First-principles data

wurtzite AlN in P63mc, Sc on Al's site next to Zr on Al's site, charge -1, spin 1, about Cs symmetry, nucleus: Al with 4 N at 1.84 to 1.90 Å, 3.19 Å from the atom with the most spin, mean of 2 alike / PBEsol on HSE06 geometries / quadrupole coupling eQVzz/h of ²⁷Al: -2.91 MHz / net spin on the atom (in its Voronoi cell): 0.009 electrons